gaseous Rh4F20, from the crystal with space group P21/c, 2 formula units per primitive cell by r2SCAN on an unrelaxed geometry taken from a crystal => energy of the broken-symmetry S = 2 state relative to the S = 4 state 1.0 kJ/mol, energy of the broken-symmetry S = 0 state relative to the S = 4 state 2.0 kJ/mol, energy of the broken-symmetry S = 1 state relative to the S = 4 state 26.0 kJ/mol, energy of the S = 0 state relative to the S = 4 state 287 kJ/mol, energy of the S = 6 state relative to the S = 4 state 315 kJ/mol